RPBE//rev-vdW-DF2 gives the reaction Ni(CH2CHCH2)(Cp)* → Ni(cyclo[CCHCHCHCH])(CH2CHCH2)* + H* on Al/Ni-terminated NiAl(110) precovered with 12.8 Al per nm² (0.94 nm² cell) (remark: the surface itself rearranges; a lower path, on which other bonds change too, may exist; it binds differently on the clean surface) a TS energy shift, covered minus clean surface, gas-referenced of 0.07 eV. r2SCAN+rVV10 on rev-vdW-DF2 geometries gives an ordered monolayer of the phosphonic acid C6H2F5O3P (R-PO(OH)2 → RPO3H* + H*, R = pentafluorophenyl, H* on a surface anion) on pristine AlN(10-10) (surface density 2.59 molecules per nm², 2 in each cell) (remark: not checked against measurements; protons moved, so the layer isn't quite the equation's product) a ΔE_rxn per molecule (vs uncoated surface + gas, negative if favourable) of -7.22 eV.